Calculated properties

With hybrid DFT (HSE06), we obtain for InGa5P3As3 (space group P3m1) (on the lattice of InGa5P3Sb3) a calculated band gap of 0.34 eV.
Calculations on Pb₃SSe₂ (space group No. 12) with DFT (r2SCAN) yield a calculated smallest direct gap of 0.683 eV.
Calculations on LaPtSbO6 (space group P312) (+0.8% biaxial strain in the (0001) plane) with DFT (PBEsol) (remark: without LO-TO splitting) yield a top optical phonon of 657 cm⁻¹.
With rVV10, we obtain for RhCu (space group No. 221) a net moment of 0.52 μB per atom.
With BEEF-vdW, we obtain for Zr₂TiSSe₅ (space group No. 8) (at 2 GPa) (remark: doubtful: the gap is so narrow that the bands may be crossed or inverted) a calculated smallest direct gap of 0.227 eV.
Calculations on Nb2PtPd (space group I4/mmm) with N12 yield a volume of 15.9 Å³ per atom.
Calculations on ZnAl2SnO6 (space group P-3m1) (+2.4% biaxial strain in the (0001) plane) with rev-vdW-DF2 (remark: without LO-TO splitting) yield a top optical phonon of 831 cm⁻¹.
Calculations on InAl₆P₆As (space group No. 160) with DFT (PBEsol) yield a lowest optical phonon at the zone centre (negative if imaginary) of 40.95 cm⁻¹.